Q: What does optB88-vdW//rev-vdW-DF2 give for the reaction Rh(MeCp)* + H* → Rh* + MeCpH* on Rh(211) (MeCpH: 1-methylcyclopentadiene) (remark: the same calculation in rev-vdW-DF2 missed its lab check; the saddle is only one stage's, and another may be higher; the barrier may be too low, as DFT didn't follow the whole path; DFT didn't follow the whole path)?
A: The E_a relative to separately adsorbed reactants is 1.45 eV.

Task: estimate the r²SCAN+rVV10//rev-vdW-DF2 result for the reaction SiBr* + H* → HBr* + Si* on Si/Ti-terminated C54-TiSi2(131) (axes a < b < c) (remark: the same calculation in rev-vdW-DF2 missed its lab check; a lower minimum lies just before the saddle; the saddle is mainly another motion than the bond's breaking; the top lies below the separated reactants or products).
Answer: E_a relative to separately adsorbed reactants 0.22 eV

Task: estimate the rev-vdW-DF2 result for AlBr_ads + H_ads → Al_ads + HBr_ads on the (321) surface of molybdenum (remark: this method missed its lab check; only an estimate, as no saddle converged).
Answer: E_a relative to separately adsorbed reactants 2.33 eV

Task: estimate the rev-vdW-DF2 result for the reaction Ru(chd)* + O* → Ru(cyclo[CH2CHCHCHCHCH])* + OH* on Ru(10-11) (chd: 1,3-cyclohexadiene) (remark: this method missed its lab check).
Answer: E_a relative to separately adsorbed reactants 1.22 eV

Task: estimate the optB88-vdW//rev-vdW-DF2 result for the reaction of adsorbed RhF with adsorbed H to give adsorbed Rh and adsorbed HF on Al/Rh-terminated RhAl(110) (remark: the same calculation in rev-vdW-DF2 missed its lab check; the saddle is only one stage's, and another may be higher; DFT didn't follow the whole path).
Answer: E_a relative to separately adsorbed reactants 0.63 eV

Task: estimate the r²SCAN+rVV10//rev-vdW-DF2 result for the reaction RhF* + H* → Rh* + HF* on Si-terminated MnP-type RhSi(011) (axes b < a < c) (remark: the same calculation in rev-vdW-DF2 missed its lab check; a bond is so stretched that an adsorbate may be little more than its pieces; the saddle is only one stage's, and another may be higher; the barrier may be far too high, as the path may not begin at the reactant's lowest pose; the path may not begin at the reactant's pose; DFT didn't follow the whole path).
Answer: E_a relative to separately adsorbed reactants 1.14 eV

Q: What does RPBE//rev-vdW-DF2 give for the reaction H2* + Br* → HBr* + H* on Si-terminated hexagonal MoSi2(10-11) (remark: the surface itself rearranges; DFT didn't follow the whole path)?
A: The E_a relative to separately adsorbed reactants is 1.32 eV.

Task: estimate the r²SCAN+rVV10//rev-vdW-DF2 result for the step in which adsorbed N₂H₄ and adsorbed Br react to give adsorbed NH₂NH and adsorbed HBr on W(110) (remark: the same calculation in rev-vdW-DF2 missed its lab check; a lower path, on which other bonds change too, may exist).
Answer: E_a relative to separately adsorbed reactants 2.46 eV